According to HISS, Nb_Hf near the a-HfO2/a-InGaZn4O7 interface (site in the amorphous HfO2 film, 0.8 Å off interface 1, CN = 5 (O)) (remark: one site in one model; shallow levels aren't counted; includes a wider rearrangement of the stack) has a stable charge across the gap of amorphous InGaZn4O7 of 1 e.

According to harmonic transition-state theory on rev-vdW-DF2, the reaction Ti(CH3)2Cp2* + H* → Ti(CH3)2(Cp)* + CpH* on Si-terminated TiSi(210) (axes b < c < a) (remark: this method missed its lab check on barriers; the path may rise further; only an estimate, as no saddle converged) has a log10 of the forward rate constant in s⁻¹ (200 °C, per site at unit coverages) of -1.5, a log10 of the forward rate constant in s⁻¹ (300 °C, per site at unit coverages) of 1.1, a log10 of the forward rate constant in s⁻¹ (400 °C, per site at unit coverages) of 2.9 and a log10 of the backward rate constant in s⁻¹ (300 °C, per site at unit coverages) of -2.2.

According to HISS, an O vacancy near the interface of Al2O3/SiO2 on Si(001) (2.2 Å deep in a-SiO2 beyond interface no. 3 (second interface of SiO2 with Al2O3), 1 Al and 1 Si around the site) (remark: one site in one model; shallow levels aren't counted) has a stable charge across the gap of Si of 0.00 e.

At the PBEsol level, the band of the scissor of CH2 bonded to C and S (one mode per cell) at the reacting site after the step EtSH → SEt* + H* (EtSH dissociates at a bond to H) on bare W(110) (1.1 nm² cell) (remark: such values missed their lab check in r2SCAN+rVV10; the product may have lower forms) shows a harmonic wavenumber of 1380 cm-1.